Formula, Space group, Method, Remark, ΔH_mix relative to TiRuO4 (Cmmm) and TiTaO4 (Cmmm) [meV atom⁻¹]
Ti2TaRuO8, "Immm, #71", MACE-MPA-0 (machine-learned potential), doubtful: the cell and its end members may not have kept one structure, -94.66